Relaxed structures from a DFT study of Nb on B's site in Al7BN8 (Cm)

They can include metastable forms and reference structures, such as a clean host or a free molecule. Learned potentials proposed many of the starting structures, and made any amorphous part.

A periodic cell (Al42B5N48Nb, charge -3, net moment 3 μB), relaxed in HSE06 with forces of up to 0.11 eV/Å left:
96
Lattice="9.7657 0 0.0055 4.8829 -9.1373 0.0027 -0.0177 0 -10.5579" pbc="T T T"
N 7.999 -9.126 -10.546
N 7.989 -3.066 -10.522
Al 9.863 -3.045 -10.533
Al 4.985 -0.015 -10.545
Al 7.35 -7.606 -9.685
N 10.411 -7.596 -9.711
Al 12.27 -7.586 -9.743
Al 2.476 -4.606 -9.711
N 5.517 -1.555 -9.672
N 5.456 -7.617 -9.64
N 10.35 -4.599 -9.643
N 5.476 -4.542 -9.625
Al 7.36 -4.548 -9.632
Al 7.372 -1.569 -9.644
Al 2.463 -1.494 -9.64
N 10.328 -1.504 -9.619
N 8.078 -7.239 -8.04
N 3.196 -1.874 -7.987
Al 4.865 -7.59 -7.862
Al 9.905 -7.52 -7.939
N 12.712 -7.514 -7.878
N 3.012 -4.788 -7.871
Al 4.916 -4.596 -7.854
Al 9.808 -4.549 -7.866
Al 5.02 -1.614 -7.898
N 7.901 -4.33 -7.777
N 7.831 -1.642 -7.773
Al 9.756 -1.535 -7.843
Nb 7.609 -9.115 -7.095
B 12.215 -6.097 -7.078
N 5.391 -9.131 -6.992
N 10.258 -9.126 -6.994
N 5.521 -6.096 -6.98
N 10.587 -6.054 -7.034
Al 7.359 -5.948 -6.975
Al 2.491 -3.216 -6.971
N 5.722 -3.083 -6.984
B 7.331 -3.031 -6.988
N 10.413 -3.045 -6.995
Al 12.204 -9.105 -6.948
N 12.721 -6.107 -5.615
N 7.884 -3.032 -5.388
N 8.011 -6.095 -5.25
Al 9.913 -6.093 -5.264
Al 9.782 -3.053 -5.261
Al 4.916 -9.134 -5.22
N 12.801 -9.092 -5.196
Al 4.815 -6.1 -5.23
N 3.109 -3.103 -5.223
Al 4.989 -3.058 -5.245
Al 9.812 -9.129 -5.147
N 3.087 -0.016 -4.93
N 5.492 -7.609 -4.35
N 5.515 -4.586 -4.365
Al 7.385 -4.588 -4.352
N 10.395 -4.552 -4.359
Al 7.367 -7.552 -4.252
N 10.418 -7.595 -4.328
Al 12.321 -7.488 -4.257
Al 2.557 -4.699 -4.277
Al 2.478 -1.623 -4.251
N 5.514 -1.542 -4.327
Al 7.377 -1.49 -4.329
N 10.35 -1.548 -4.333
Al 4.852 -7.568 -2.588
Al 9.871 -7.6 -2.56
Al 4.855 -4.619 -2.606
Al 9.875 -4.565 -2.578
Al 4.928 -1.574 -2.557
N 7.94 -7.42 -2.455
N 7.946 -4.69 -2.526
N 7.909 -1.465 -2.492
Al 9.814 -1.494 -2.549
N 12.743 -7.967 -2.397
N 2.972 -4.231 -2.421
N 3.018 -1.637 -2.445
Al 12.341 -6.087 -1.905
N 5.536 -9.101 -1.72
Al 7.378 -9.097 -1.713
N 5.739 -6.084 -1.729
B 7.363 -6.075 -1.707
N 10.462 -6.079 -1.728
N 5.524 -3.097 -1.715
Al 7.363 -3.093 -1.695
B 2.464 -2.988 -1.675
N 10.548 -3.01 -1.712
B 7.333 -0.078 -1.696
N 5.676 -0.05 -1.729
N 7.868 -6.054 -0.169
N 12.908 -6.082 -0.072
N 2.954 -3.022 -0.125
N 7.878 -0.054 -0.099
Al 4.886 -9.133 0.001
Al 5.007 -6.078 -0.004
Al 9.771 -6.093 -0.031
Al 4.852 -3.05 -0.004

A periodic cell (Al42B5N48Nb, charge -1, net moment 1 μB), relaxed in HSE06 with forces of up to 0.15 eV/Å left:
96
Lattice="9.7657 0 0.0055 4.8829 -9.1373 0.0027 -0.0177 0 -10.5579" pbc="T T T"
Al 0.005 -0.001 -10.557
Al 5.002 -6.074 -10.541
N 12.9 -6.082 -10.542
N 8.017 -3.057 -10.544
Al 9.884 -3.066 -10.538
N 3.124 0 -10.514
Al 5.009 -0.001 -10.535
Al 7.347 -7.581 -9.705
N 10.43 -7.588 -9.692
Al 12.284 -7.585 -9.67
Al 2.465 -1.558 -9.709
N 5.546 -1.551 -9.695
Al 7.399 -1.554 -9.674
N 5.465 -7.623 -9.643
Al 2.485 -4.612 -9.639
N 10.365 -4.606 -9.624
N 5.482 -4.533 -9.627
Al 7.368 -4.527 -9.636
N 10.349 -1.516 -9.64
N 8.089 -7.275 -8.043
N 3.208 -1.864 -8.048
Al 4.902 -7.611 -7.856
Al 9.927 -7.531 -7.919
Al 4.934 -4.586 -7.854
Al 9.817 -4.554 -7.85
Al 5.045 -1.609 -7.922
Al 9.786 -1.528 -7.853
N 12.74 -7.494 -7.799
N 3.027 -4.797 -7.788
N 7.911 -4.341 -7.784
N 7.856 -1.645 -7.803
Nb 2.888 -0.001 -7.1
N 5.535 -6.095 -7
N 10.618 -6.06 -6.992
B 12.221 -6.1 -7.002
Al 7.372 -5.962 -6.994
Al 2.49 -3.176 -6.997
N 5.736 -3.08 -6.996
B 7.339 -3.037 -7.005
N 10.419 -3.044 -6.998
N 0.574 -0.001 -7.007
N 5.417 -0.001 -7.001
Al 7.336 -0.001 -6.966
N 12.76 -6.099 -5.394
N 7.878 -3.04 -5.396
Al 4.883 -6.097 -5.28
N 7.999 -6.096 -5.255
Al 9.886 -6.101 -5.257
N 3.116 -3.043 -5.257
Al 5.003 -3.038 -5.262
Al 9.767 -3.042 -5.277
Al 0.086 -0.001 -5.246
Al 4.89 -0.002 -5.177
N 7.958 -0.001 -5.227
N 3.052 0 -4.919
Al 2.494 -4.553 -4.374
N 5.494 -4.59 -4.366
Al 7.376 -4.586 -4.371
N 10.378 -4.548 -4.364
N 5.467 -7.584 -4.335
N 10.405 -7.609 -4.33
Al 12.267 -7.634 -4.344
Al 7.35 -7.542 -4.256
Al 2.467 -1.596 -4.258
N 10.35 -1.555 -4.332
N 5.522 -1.531 -4.333
Al 7.384 -1.505 -4.347
Al 4.95 -7.624 -2.56
Al 9.839 -7.591 -2.565
Al 4.958 -4.563 -2.589
Al 9.841 -4.577 -2.587
Al 4.956 -1.548 -2.568
Al 9.833 -1.515 -2.557
N 12.804 -7.751 -2.496
N 7.925 -4.676 -2.537
N 3.043 -4.461 -2.541
N 3.037 -1.709 -2.452
N 7.922 -1.387 -2.499
N 7.921 -7.429 -2.449
N 5.706 -6.082 -1.737
B 7.356 -6.071 -1.707
N 10.432 -6.077 -1.712
Al 12.269 -6.091 -1.7
B 2.473 -3.067 -1.71
N 5.549 -3.061 -1.716
N 10.589 -3.056 -1.734
Al 7.385 -3.046 -1.702
N 0.682 0 -1.717
Al 2.522 0 -1.701
N 5.707 -0.001 -1.742
B 7.347 -0.001 -1.716
N 7.859 -6.042 -0.176
N 2.976 -3.097 -0.178
N 7.898 -0.001 -0.137
Al 9.76 -6.094 -0.001
Al 4.877 -3.046 -0.004

A periodic cell (Al42B5N48Nb, charge +2), relaxed in DD-RSH-CAM with forces of up to 0.10 eV/Å left:
96
Lattice="9.7657 0 0.0055 4.8829 -9.1373 0.0027 -0.0177 0 -10.5579" pbc="T T T"
Al 5 -6.079 -10.548
N 12.899 -6.097 -10.539
Al 9.883 -3.061 -10.546
N 8.016 -3.042 -10.541
N 3.117 -0.001 -10.517
Al 5.006 -0.001 -10.546
Al 7.355 -7.581 -9.762
Al 2.472 -1.559 -9.764
N 10.384 -7.585 -9.67
Al 12.253 -7.589 -9.688
Al 2.481 -4.627 -9.654
Al 7.365 -4.512 -9.651
N 5.501 -1.555 -9.673
Al 7.369 -1.55 -9.691
N 5.485 -7.634 -9.633
N 10.369 -4.594 -9.625
N 5.486 -4.545 -9.628
N 10.368 -1.505 -9.631
Al 4.854 -7.546 -7.894
N 8.003 -7.504 -7.93
Al 9.957 -7.547 -7.898
Al 4.946 -4.595 -7.861
Al 9.83 -4.546 -7.858
N 3.12 -1.635 -7.932
Al 5.074 -1.592 -7.901
Al 9.737 -1.594 -7.893
N 12.731 -7.499 -7.804
N 3.033 -4.76 -7.799
N 7.916 -4.38 -7.795
N 7.846 -1.64 -7.807
N 5.539 -6.108 -6.997
N 10.595 -6.06 -6.993
B 12.213 -6.085 -6.987
Al 7.367 -5.959 -6.969
Al 2.484 -3.179 -6.972
N 5.712 -3.079 -6.997
B 7.33 -3.053 -6.989
N 10.422 -3.032 -6.994
N 0.656 -0.002 -7.017
Nb 2.597 0 -7.019
N 5.411 -0.001 -6.99
Al 7.333 -0.001 -6.975
N 12.75 -6.096 -5.404
N 7.867 -3.043 -5.407
Al 4.877 -6.092 -5.273
N 8.006 -6.098 -5.256
N 3.123 -3.041 -5.259
Al 9.76 -3.047 -5.27
Al 9.893 -6.081 -5.243
Al 5.01 -3.058 -5.246
Al 0.034 -0.001 -5.184
Al 4.985 -0.001 -5.175
N 7.947 -0.001 -5.245
N 3.052 -0.001 -5.14
Al 2.497 -4.551 -4.361
N 5.5 -4.602 -4.361
Al 7.38 -4.588 -4.358
N 10.382 -4.537 -4.358
N 5.491 -7.597 -4.35
N 10.391 -7.61 -4.331
Al 12.261 -7.625 -4.339
Al 2.48 -1.631 -4.251
N 5.509 -1.53 -4.333
Al 7.379 -1.514 -4.342
N 10.374 -1.542 -4.347
Al 7.363 -7.508 -4.248
Al 4.955 -7.624 -2.557
Al 9.857 -7.591 -2.551
Al 4.966 -4.562 -2.581
Al 9.849 -4.578 -2.579
Al 4.974 -1.549 -2.554
Al 9.839 -1.515 -2.554
N 12.811 -7.745 -2.51
N 7.935 -7.463 -2.467
N 7.93 -4.694 -2.528
N 3.047 -4.445 -2.53
N 3.052 -1.676 -2.47
N 7.929 -1.393 -2.513
N 5.72 -6.089 -1.736
B 7.352 -6.063 -1.713
N 10.444 -6.078 -1.712
Al 12.278 -6.088 -1.703
B 2.469 -3.076 -1.716
N 5.561 -3.06 -1.715
Al 7.395 -3.051 -1.706
N 10.603 -3.05 -1.733
N 0.678 -0.001 -1.714
Al 2.512 -0.001 -1.701
N 5.715 0 -1.738
B 7.348 -0.001 -1.726
N 7.874 -6.048 -0.15
N 2.991 -3.092 -0.153
N 7.88 -0.001 -0.135
Al 9.775 -6.074 -0.012
Al 4.892 -3.066 -0.015
Al 0.005 -0.001 -0.008

A periodic cell (Al42B5N48Nb, charge +1, net moment 1 μB), relaxed in DD-RSH-CAM:
96
Lattice="9.7657 0 0.0055 4.8829 -9.1373 0.0027 -0.0177 0 -10.5579" pbc="T T T"
Al 4.998 -6.081 -10.543
N 12.897 -6.093 -10.541
Al 9.883 -3.056 -10.539
N 8.016 -3.045 -10.544
N 3.116 -0.003 -10.514
Al 5.005 -0.002 -10.545
Al 7.352 -7.573 -9.754
N 10.399 -7.585 -9.682
Al 12.262 -7.589 -9.683
Al 2.475 -1.567 -9.737
N 5.519 -1.553 -9.685
Al 7.38 -1.55 -9.684
N 5.476 -7.631 -9.632
Al 2.482 -4.624 -9.65
N 10.367 -4.596 -9.626
N 5.485 -4.543 -9.628
Al 7.365 -4.514 -9.649
N 10.364 -1.505 -9.628
N 8.029 -7.438 -7.996
N 3.156 -1.698 -7.981
Al 4.87 -7.578 -7.867
Al 9.935 -7.528 -7.913
Al 4.943 -4.597 -7.858
Al 9.828 -4.537 -7.856
Al 5.047 -1.61 -7.915
Al 9.761 -1.553 -7.864
N 12.725 -7.499 -7.804
N 3.03 -4.767 -7.796
N 7.916 -4.371 -7.795
N 7.845 -1.638 -7.805
N 5.502 -9.131 -7.002
Nb 7.582 -9.111 -6.971
N 10.252 -9.136 -6.989
N 5.54 -6.104 -6.999
N 10.598 -6.056 -6.994
B 12.213 -6.086 -6.995
Al 7.373 -5.974 -6.994
Al 2.491 -3.156 -6.997
N 5.719 -3.081 -6.997
B 7.331 -3.05 -6.998
N 10.423 -3.03 -6.995
Al 7.318 -0.001 -6.976
N 12.753 -6.098 -5.402
N 7.87 -3.046 -5.405
Al 4.881 -6.097 -5.277
N 8.002 -6.11 -5.264
Al 5.007 -3.057 -5.252
N 3.12 -3.04 -5.263
Al 9.763 -3.044 -5.275
Al 9.889 -6.086 -5.249
Al 0.037 0.001 -5.218
Al 4.969 -0.002 -5.156
N 7.932 -0.002 -5.241
N 3.053 -0.015 -5.044
Al 2.496 -4.552 -4.372
N 5.499 -4.602 -4.364
Al 7.379 -4.593 -4.37
N 10.38 -4.54 -4.361
N 5.481 -7.597 -4.343
N 10.395 -7.606 -4.326
Al 12.263 -7.626 -4.34
N 5.514 -1.536 -4.329
Al 7.382 -1.516 -4.343
N 10.359 -1.544 -4.341
Al 7.357 -7.521 -4.244
Al 2.469 -1.631 -4.245
Al 4.953 -7.626 -2.557
Al 9.852 -7.588 -2.551
Al 4.965 -4.565 -2.585
Al 9.848 -4.575 -2.582
Al 4.969 -1.553 -2.555
Al 9.835 -1.514 -2.554
N 12.809 -7.747 -2.507
N 7.931 -7.456 -2.46
N 7.929 -4.691 -2.537
N 3.047 -4.45 -2.538
N 3.048 -1.688 -2.462
N 7.926 -1.393 -2.509
N 5.715 -6.088 -1.734
B 7.354 -6.066 -1.712
N 10.442 -6.076 -1.714
Al 12.276 -6.088 -1.704
B 2.471 -3.074 -1.711
N 5.559 -3.065 -1.716
Al 7.394 -3.052 -1.706
N 10.598 -3.051 -1.731
N 0.678 -0.001 -1.714
Al 2.513 -0.005 -1.694
N 5.711 -0.001 -1.741
B 7.348 -0.002 -1.722
N 7.87 -6.042 -0.164
N 2.988 -3.095 -0.162
N 7.886 -0.001 -0.137
Al 9.772 -6.077 -0.011
Al 4.89 -3.061 -0.013
Al 0.012 -0.001 -0.002

A periodic cell (Al42B5N48Nb, net moment 2 μB), relaxed in DD-RSH-CAM:
96
Lattice="9.7657 0 0.0055 4.8829 -9.1373 0.0027 -0.0177 0 -10.5579" pbc="T T T"
Al 0.002 -0.001 -10.556
Al 4.997 -6.08 -10.541
N 12.896 -6.091 -10.54
Al 9.88 -3.059 -10.539
N 8.013 -3.048 -10.543
N 3.112 -0.001 -10.505
Al 5.003 -0.001 -10.54
Al 7.356 -7.561 -9.731
N 10.409 -7.587 -9.688
Al 12.267 -7.589 -9.676
Al 2.474 -1.578 -9.734
N 5.526 -1.552 -9.691
Al 7.383 -1.55 -9.679
N 5.477 -7.627 -9.635
Al 2.48 -4.623 -9.645
N 10.364 -4.599 -9.624
N 5.481 -4.54 -9.627
Al 7.364 -4.516 -9.642
N 10.36 -1.512 -9.633
N 8.056 -7.347 -8.02
N 3.174 -1.792 -8.024
Al 4.879 -7.599 -7.859
Al 9.919 -7.524 -7.917
Al 4.936 -4.597 -7.854
Al 9.819 -4.543 -7.851
Al 5.036 -1.616 -7.92
Al 9.762 -1.54 -7.857
N 12.723 -7.497 -7.804
N 3.026 -4.783 -7.794
N 7.909 -4.356 -7.79
N 7.839 -1.642 -7.807
N 5.534 -6.103 -6.999
N 10.603 -6.057 -6.992
B 12.212 -6.092 -7.001
Al 7.37 -5.971 -6.997
Al 2.487 -3.167 -7.001
N 5.721 -3.082 -6.996
B 7.33 -3.046 -7.003
N 10.417 -3.036 -6.997
N 0.564 -0.001 -7.012
Nb 2.772 -0.001 -7.03
N 5.37 -0.001 -6.994
Al 7.319 -0.001 -6.971
N 12.756 -6.096 -5.398
N 7.873 -3.043 -5.401
Al 4.882 -6.099 -5.278
N 7.998 -6.105 -5.259
Al 9.886 -6.09 -5.251
N 3.116 -3.035 -5.262
Al 5.003 -3.05 -5.254
Al 9.765 -3.04 -5.276
Al 0.051 -0.001 -5.243
N 7.933 -0.001 -5.233
Al 4.937 -0.001 -5.149
N 3.081 -0.001 -4.969
N 5.497 -4.598 -4.365
Al 7.378 -4.591 -4.372
Al 2.496 -4.548 -4.375
N 10.38 -4.541 -4.362
N 5.474 -7.595 -4.342
N 10.405 -7.6 -4.324
Al 12.266 -7.627 -4.341
Al 7.357 -7.541 -4.25
Al 2.475 -1.599 -4.253
N 5.522 -1.54 -4.327
Al 7.383 -1.512 -4.343
N 10.357 -1.544 -4.339
Al 4.954 -7.627 -2.561
Al 9.848 -7.586 -2.556
Al 4.963 -4.565 -2.588
Al 9.846 -4.574 -2.585
Al 4.965 -1.553 -2.559
Al 9.838 -1.513 -2.557
N 12.809 -7.748 -2.501
N 7.927 -7.443 -2.451
N 7.928 -4.683 -2.539
N 3.046 -4.456 -2.542
N 3.044 -1.696 -2.454
N 7.927 -1.391 -2.503
N 5.711 -6.086 -1.734
B 7.356 -6.069 -1.709
N 10.44 -6.073 -1.712
Al 12.275 -6.089 -1.703
B 2.474 -3.07 -1.711
N 5.557 -3.065 -1.716
Al 7.392 -3.05 -1.706
N 10.594 -3.053 -1.731
N 0.679 -0.001 -1.713
Al 2.515 -0.001 -1.692
N 5.707 0 -1.74
B 7.351 -0.001 -1.719
N 7.867 -6.037 -0.17
N 2.985 -3.102 -0.172
N 7.892 -0.001 -0.135
Al 9.768 -6.082 -0.008
Al 4.886 -3.058 -0.011

A periodic cell (Al42B5N48Nb, charge -2, net moment 2 μB), relaxed in DD-RSH-CAM with forces of up to 0.19 eV/Å left:
96
Lattice="9.7657 0 0.0055 4.8829 -9.1373 0.0027 -0.0177 0 -10.5579" pbc="T T T"
Al 4.886 -3.053 -10.553
N 12.887 -6.157 -10.507
Al 4.986 -6.096 -10.525
Al 9.768 -6.099 -10.55
Al 9.869 -3.056 -10.522
N 8.004 -2.993 -10.509
N 3.131 -0.008 -10.505
Al 5.039 -0.007 -10.549
Al 9.69 -0.008 -10.501
Al 7.37 -7.567 -9.722
N 10.427 -7.599 -9.684
Al 2.488 -1.587 -9.725
N 5.544 -1.553 -9.688
Al 12.323 -7.765 -9.583
N 5.504 -7.622 -9.637
Al 2.483 -4.663 -9.63
N 10.361 -4.605 -9.617
N 5.48 -4.548 -9.619
Al 7.367 -4.487 -9.626
N 10.387 -1.53 -9.633
Al 7.439 -1.386 -9.586
N 8.078 -7.371 -8.011
N 3.199 -1.782 -8.015
Al 4.807 -7.643 -7.879
Al 9.961 -7.523 -7.908
Al 5.081 -1.629 -7.911
Al 9.688 -1.507 -7.876
N 3.016 -4.725 -7.779
Al 4.921 -4.621 -7.842
Al 9.805 -4.532 -7.839
N 7.902 -4.426 -7.775
N 12.684 -7.303 -7.679
N 7.797 -1.845 -7.682
Al 7.394 -0.006 -7.165
N 5.519 -6.136 -6.996
Al 7.355 -6.016 -6.992
N 10.575 -6.019 -6.967
B 12.21 -6.031 -6.968
Al 2.471 -3.135 -6.996
N 5.692 -3.135 -6.969
B 7.325 -3.118 -6.968
N 10.401 -3.013 -6.995
N 0.585 -0.007 -6.995
Nb 2.788 -0.009 -7.022
N 5.374 -0.007 -7.004
N 12.748 -6.047 -5.352
N 7.866 -3.103 -5.357
Al 4.87 -6.108 -5.275
Al 9.753 -3.044 -5.273
Al 0.03 -0.007 -5.251
N 7.917 -0.006 -5.308
N 7.977 -6.119 -5.238
Al 9.864 -6.081 -5.245
Al 4.981 -3.071 -5.247
N 3.094 -3.032 -5.242
Al 4.953 -0.007 -5.173
N 3.091 -0.006 -4.951
Al 12.259 -7.627 -4.404
Al 7.376 -1.524 -4.407
N 5.469 -7.607 -4.337
N 10.395 -7.597 -4.341
N 5.482 -4.612 -4.341
Al 7.363 -4.61 -4.336
Al 2.48 -4.54 -4.339
N 10.365 -4.54 -4.339
N 5.513 -1.554 -4.345
N 10.352 -1.544 -4.335
Al 7.347 -7.558 -4.24
Al 2.464 -1.593 -4.243
N 12.799 -7.732 -2.583
Al 4.94 -7.64 -2.557
Al 9.837 -7.592 -2.571
Al 4.953 -4.573 -2.564
Al 9.836 -4.579 -2.562
Al 4.955 -1.559 -2.575
Al 9.823 -1.512 -2.554
N 7.917 -1.419 -2.587
N 7.919 -4.688 -2.504
N 3.036 -4.462 -2.507
N 7.917 -7.443 -2.443
N 3.034 -1.708 -2.446
N 5.672 -0.007 -1.791
B 7.352 -0.006 -1.813
N 5.701 -6.093 -1.721
B 7.357 -6.066 -1.689
N 10.437 -6.088 -1.71
Al 12.275 -6.132 -1.679
B 2.474 -3.086 -1.692
N 5.554 -3.063 -1.713
N 10.584 -3.059 -1.718
Al 7.393 -3.019 -1.682
N 0.668 -0.007 -1.694
Al 2.503 -0.007 -1.674
N 7.849 -0.006 -0.378
N 7.877 -6.032 -0.157
N 2.995 -3.12 -0.161

A periodic cell (Al42B5N48Nb, charge -4), relaxed in DD-RSH-CAM with forces of up to 0.17 eV/Å left:
96
Lattice="9.7657 0 0.0055 4.8829 -9.1373 0.0027 -0.0177 0 -10.5579" pbc="T T T"
N 7.959 -9.126 -10.493
N 7.972 -3.064 -10.522
Al 9.84 -3.049 -10.535
Al 4.967 -0.014 -10.51
N 5.459 -7.616 -9.654
N 10.408 -7.596 -9.697
Al 12.263 -7.59 -9.717
Al 7.335 -7.546 -9.721
Al 2.47 -4.611 -9.702
Al 2.445 -1.558 -9.684
N 5.514 -1.559 -9.664
N 10.346 -4.594 -9.645
N 5.471 -4.548 -9.628
Al 7.353 -4.545 -9.623
Al 7.364 -1.566 -9.624
N 10.332 -1.509 -9.633
N 8.047 -7.22 -8.089
N 3.161 -1.874 -8.042
Al 4.906 -7.598 -7.853
Al 9.86 -7.567 -7.904
N 12.761 -7.497 -7.88
N 3.009 -4.774 -7.87
Al 4.912 -4.578 -7.852
Al 9.804 -4.57 -7.862
Al 4.977 -1.568 -7.874
N 7.895 -4.342 -7.778
N 7.875 -1.659 -7.78
Al 9.793 -1.531 -7.834
B 12.22 -6.102 -7.079
N 5.429 -9.134 -7.01
Nb 7.862 -9.112 -7.001
N 10.412 -9.134 -7.005
Al 12.261 -9.106 -6.954
N 5.511 -6.077 -6.98
N 10.589 -6.072 -7.04
Al 7.344 -5.969 -6.989
Al 2.478 -3.189 -6.991
N 5.72 -3.065 -6.996
N 10.405 -3.064 -6.994
B 7.333 -3.025 -7.003
N 12.72 -6.102 -5.61
N 7.88 -3.032 -5.387
N 7.993 -6.099 -5.252
Al 9.899 -6.125 -5.277
Al 9.773 -3.061 -5.265
Al 4.98 -3.025 -5.26
Al 4.969 -9.135 -5.247
Al 9.78 -9.128 -5.199
N 12.849 -9.093 -5.19
Al 4.811 -6.092 -5.236
N 3.095 -3.09 -5.233
N 3.077 -0.013 -4.828
N 5.501 -4.567 -4.373
Al 7.37 -4.582 -4.367
N 10.382 -4.569 -4.366
N 5.482 -7.597 -4.346
N 10.427 -7.607 -4.328
Al 12.32 -7.506 -4.27
Al 2.541 -4.693 -4.298
N 10.344 -1.562 -4.328
N 5.523 -1.53 -4.325
Al 7.379 -1.477 -4.339
Al 7.35 -7.551 -4.239
Al 2.465 -1.619 -4.237
Al 4.838 -7.564 -2.592
Al 9.87 -7.607 -2.568
Al 4.846 -4.617 -2.614
Al 9.867 -4.574 -2.586
Al 4.928 -1.565 -2.565
Al 9.802 -1.496 -2.553
N 7.935 -4.687 -2.536
N 7.9 -1.466 -2.488
N 12.732 -7.97 -2.39
N 7.934 -7.418 -2.437
N 2.961 -4.233 -2.437
N 3.013 -1.641 -2.424
Al 12.334 -6.092 -1.906
N 5.527 -9.102 -1.724
Al 7.369 -9.098 -1.7
N 5.733 -6.08 -1.724
B 7.362 -6.067 -1.707
N 10.456 -6.082 -1.728
N 5.517 -3.095 -1.718
Al 7.354 -3.09 -1.699
B 2.464 -2.998 -1.682
N 10.535 -3.015 -1.711
B 7.324 -0.074 -1.682
N 5.656 -0.049 -1.707
N 7.876 -6.033 -0.181
N 12.893 -6.086 -0.067
N 2.961 -3.048 -0.141
N 7.877 -0.055 -0.087
Al 4.88 -9.133 0
Al 4.988 -6.077 -0.005
Al 9.781 -6.098 -0.022
Al 4.862 -3.048 0.001

A periodic cell (Al42B5N48Nb, charge -4, net moment 2 μB), relaxed in DD-RSH-CAM with forces of up to 0.14 eV/Å left:
96
Lattice="9.7657 0 0.0055 4.8829 -9.1373 0.0027 -0.0177 0 -10.5579" pbc="T T T"
Al 9.714 -6.104 -10.55
Al -0.008 -0.011 -10.553
Al 9.867 -9.133 -10.528
Al 4.98 -6.103 -10.528
N 12.87 -6.077 -10.514
N 10.409 -7.591 -9.668
Al 7.357 -4.548 -9.694
N 5.541 -1.552 -9.714
Al 7.393 -1.556 -9.734
Al 2.466 -1.54 -9.701
Al 7.354 -7.666 -9.591
N 5.452 -7.641 -9.619
Al 12.261 -7.575 -9.625
Al 2.475 -4.591 -9.629
N 10.356 -4.605 -9.62
N 5.464 -4.548 -9.641
N 10.339 -1.536 -9.646
N 3.216 -1.985 -8.102
N 8.098 -7.203 -7.991
Al 9.881 -7.55 -7.893
Al 4.926 -4.593 -7.86
N 7.892 -4.349 -7.858
Al 5.023 -1.621 -7.934
N 7.847 -1.632 -7.881
Al 9.767 -1.552 -7.852
Al 4.91 -7.627 -7.83
N 12.741 -7.493 -7.767
N 3.019 -4.818 -7.775
Al 9.793 -4.57 -7.846
B 7.341 -3.045 -7.078
Nb 2.879 -0.13 -7.096
N 5.53 -6.093 -6.987
N 10.615 -6.077 -6.979
B 12.219 -6.117 -6.992
Al 7.374 -5.933 -6.958
Al 2.471 -3.199 -6.984
N 5.714 -3.088 -7.035
N 10.401 -3.067 -6.98
N 0.506 -0.029 -6.996
N 5.438 -0.009 -6.997
Al 7.352 -0.034 -6.952
N 7.846 -3.027 -5.614
N 12.768 -6.108 -5.373
Al 4.896 -6.084 -5.26
N 3.117 -3.046 -5.252
Al 5.02 -3.033 -5.273
Al 9.874 -6.093 -5.242
N 7.993 -6.021 -5.205
Al 9.702 -3.044 -5.232
Al 0.062 -0.01 -5.237
Al 4.904 -0.026 -5.167
N 7.937 -0.048 -5.189
N 7.972 -9.093 -4.856
Al 2.498 -4.555 -4.355
N 5.508 -4.578 -4.361
N 10.396 -4.561 -4.357
Al 12.262 -7.657 -4.327
N 5.462 -7.585 -4.328
N 10.404 -7.607 -4.324
Al 7.438 -4.429 -4.269
Al 2.479 -1.57 -4.266
Al 7.44 -1.648 -4.261
N 5.541 -1.544 -4.325
N 10.371 -1.538 -4.34
Al 7.357 -7.505 -4.241
Al 9.812 -7.574 -2.558
Al 4.991 -4.576 -2.579
Al 9.737 -4.529 -2.598
Al 9.738 -1.573 -2.581
Al 4.986 -1.543 -2.563
N 12.788 -7.675 -2.484
Al 4.927 -7.646 -2.549
N 3.061 -4.459 -2.532
N 3.051 -1.723 -2.463
N 7.901 -7.489 -2.43
N 7.853 -4.907 -2.408
N 7.865 -1.175 -2.391
Al 7.456 -3.054 -1.9
N 10.559 -9.096 -1.719
B 12.219 -9.068 -1.687
B 7.356 -6.152 -1.659
N 5.659 -6.131 -1.707
N 10.407 -6.05 -1.708
Al 12.245 -6.051 -1.686
B 2.482 -3.064 -1.708
N 5.577 -3.063 -1.727
N 10.618 -3.063 -1.722
N 0.653 -0.038 -1.723
Al 2.496 -0.035 -1.723
N 2.987 -3.092 -0.184
N 12.771 -9.086 -0.086
N 7.836 -6.129 -0.112
N 8.019 -3.067 -0.064
Al 9.883 -3.073 0.001
Al 4.89 -3.049 -0.026
N 3.134 -0.019 -0.001
